Simulation summary

SnZrHfO5 (space group P2_1/c) | r2SCAN+rVV10 | volume 14 Å^3/atom
Ni4Mn3Sc20 (space group Amm2) | r2SCAN meta-GGA (remark: the magnetic order is undecided) | net magnetic moment μ 0.0 Bohr magnetons per atom
Sn2Co6V5Sc2Sb5 (space group I-4m2) | r2SCAN meta-GGA | mass per unit volume 7.39 g/cm3 | energy above the lowest-energy combination of other phases 36 meV atom⁻¹ | cohesive energy 4.29 eV/atom | DOS at the Fermi level 0.34 per eV per atom
YB3O6 (yttrium metaborate) (space group Ibam) | r2SCAN meta-GGA | mass per unit volume 3.69 g/cm3 | energy above the lowest-energy combination of other phases 0 meV atom⁻¹ | cohesive energy 6.94 eV/atom
Li3GeS2 (space group R-3m) | r2SCAN meta-GGA | mass per unit volume 2.45 g/cm3 | energy above the lowest-energy combination of other phases 32 meV atom⁻¹ | cohesive energy 3.59 eV/atom
hexagonal yttrium manganite (space group P6_3cm) | HSE06 hybrid DFT | calculated energy gap 2.6 eV [lab value: optical gap = 1.28 eV (hexagonal, single crystal, 298 K, absorption edge)]
Ba3Si(BF4)4F6 (space group P1) | r2SCAN meta-GGA | volume 13 Å^3/atom
Cr4CH2 (space group Pbam), no spin | r2SCAN meta-GGA | volume 8 Å^3/atom
BiSiSe3 (space group R-3) | HSE06 hybrid DFT | calculated smallest direct band-gap energy Eg,dir 1.30 eV
HfYGe2N5 (space group P-6m2) | r2SCAN meta-GGA | net magnetic moment μ 0.0 Bohr magnetons per atom
NiFeSi (space group Pnma) | DFT (PBEsol) | volume 10 Å^3/atom
GeV2O7 (space group C2/c) | r2SCAN meta-GGA | mass per unit volume 4.83 g/cm3 | energy above the lowest-energy combination of other phases 43 meV atom⁻¹ | cohesive energy 5.55 eV/atom
(01-12) TiHfScMgO6 surface (space group R3) | r2SCAN meta-GGA (remark: may be polar) | E_surf 1.4 J/m2
(131) Ni4CoLa surface (space group Cmmm) | r2SCAN meta-GGA | work function Φ 3.7 eV
MnSO4F (space group C2/c) | r2SCAN+U | formation energy from the elements -1.9 eV/atom
HfMnSn2 (space group Cmmm) | r2SCAN meta-GGA | mass per unit volume 9.65 g/cm3 | energy above the lowest-energy combination of other phases 24 meV atom⁻¹ | cohesive energy 4.23 eV/atom | DOS at the Fermi level 0.45 per eV per atom